Computed values

Crystal, Case, Theory, Remark, Adsorption energy (negative if bound) [eV]
Si2H6 adsorbed on Si-terminated NiSi2(111) precovered with 3.3 acac per nm², "1.54 nm² cell, acac: acetylacetonate", r2SCAN+rVV10//rev-vdW-DF2, the same calculation in rev-vdW-DF2 missed its lab check on clean surfaces, -0.29